Calculated properties

* InGeTe₃ (P3̄1m, trigonal): r2SCAN+rVV10 phonon MFP at 50% of cumulative κ_L at 300 K from the Boltzmann transport equation with r2SCAN 35.5 nm, relative weight of four-phonon processes in the scattering of heat-conducting phonons at 300 K (r2SCAN Boltzmann transport) 7.5 %
* C15 Laves phase V₂Ta (100) surface: DFT-r2SCAN surface formation energy 3.0 J/m^2